Calculated properties

Compound & Symmetry & System & Theory & Remark & Isotropic part of the ²⁵Mg hyperfine tensor [MHz] & b(²⁵Mg) = (A∥ − a)/2 [MHz] \\
\hline
MgO & Fm-3m & Hg on Mg's site, charge -1, spin 1/2, about Oh symmetry, nucleus: Mg with 6 O at 2.10 to 2.11 Å, 5.15 Å from the atom with the most spin, mean of 24 alike & PBEsol on HSE06 geometries & the isotropic part lacks core polarization & -1.17 & -0.03 \\
theta-alumina & - & point defect Mg_Al, charge 0, spin 1/2, on the Al site with 6 O at a mean 1.93 Å, about C1 symmetry, nucleus: Mg with 6 O at 1.96 to 2.12 Å, part of the defect, 2.12 Å from the atom with the most spin & DD-PBE0 on HSE06 geometries & HSE06, which gave the structure, may spread the hole too far; the isotropic part lacks core polarization & 1.78 & -0.28 \\
4H-silicon carbide & - & Mg_Si-C_i pair, 4H polytype, charge +1, spin 1/2, on the quasi-cubic site of Si, about Cs symmetry, nucleus: Mg with 5 C at 1.89 to 2.11 Å and 3 Si at 2.32 to 2.55 Å, part of the defect, 1.91 Å from the atom with the most spin & DD-PBE0 on HSE06 geometries & the isotropic part lacks core polarization & -2.99 & -1.52 \\